First-principles data

Within PBE0-D3(BJ) on r2SCAN+rVV10 geometries, the reaction Si-N + CH3OH → Si-OCH3 + H-N of one molecule with one Si-N bond in amorphous SiCN:H with a hydrogen content of 39 at.% (simulation cell Si36N22C28H54) (at one 1.75 Å bond picked for a low transition state, with the attacked Si bonded to 1 H and 3 N, and the leaving N to 3 Si at angles of 113° and 122° to the bond) (remark: the glass is a bond-switching model) is found to have a calculated E_g(Γ) before the molecule arrives of 5.49 eV, a calculated zone-center band gap of the supercell with the intact molecule next to the reaction site of 5.57 eV and a calculated Γ-point band gap of the product supercell of 5.57 eV.